First-principles data

formula, space group, method, result
Cu2Fe3Ti(PO4)6, "P1, no. 1", HSE06 hybrid DFT, magnitude of the largest Fe magnetic moment within atomic spheres 4.04 μB; magnitude of the largest Cu magnetic moment within atomic spheres 0.93 μB; magnitude of the largest O magnetic moment within atomic spheres 0.14 μB
PaIrAl5, "P4/mmm, no. 123", r2SCAN meta-GGA, heat of formation -0.61 eV/atom
Ba2Cu5Al5, "Amm2, no. 38", r2SCAN meta-GGA, L* 81; CIE a* 2; colour coordinate b* 1; C*_ab 2
Cs2PuO3, Cmc21, r2SCAN meta-GGA, N_v at 300 K 8.9e+20 cm^-3; splitting between the top valence band and the next same-spin band 0.10 eV; depth of the opposite-spin valence-band top below the VBM 0.00 eV
SrNi5Ge3, Cmcm, r2SCAN meta-GGA, heat of formation -0.43 eV/atom
CuCoF5, "Immm, no. 71", r²SCAN+U, average Bader charge of Cu 1.49 e; average Bader charge of Co 1.96 e; average Bader charge of F -0.69 e
Ti2AgN, "Pmmn, no. 59", r2SCAN meta-GGA, DOS at the Fermi level 0.31 per eV per atom
RbKS, Pnma, r²SCAN+rVV10, G 10.3 GPa; Young's modulus E 26.7 GPa; Poisson's ratio σ 0.29; ρ 2.74 g/cm^3; bulk modulus under hydrostatic loading 21.2 GPa; universal anisotropy factor A_U 0.22